Computed values

Formula  System  Theory  Remark  Binding energy E_b of the silicon 2p3/2 level with respect to the vacuum level of the surface without adsorbates (calibrated to one measured line) [eV]  Si 2p3/2 core-level shift with respect to the substrate line [eV]
Si0.5Ge0.5(100), with OH on each dimer's Si and H on its Ge, on alternate sides of the row  surface Si atom (bonded to 2 Si and Ge, and to F of the adsorbate; 2.9 Å below the adsorbate-free surface's top heavy atom) beside reacted ClF3 (split into Cl (on Si) and 3 × F (on Si)), coverage 0.82 per nm²  HSE06 ΔSCF on r2SCAN+rVV10 geometries  one random arrangement of the alloy; other products may be lower  104.78  1.05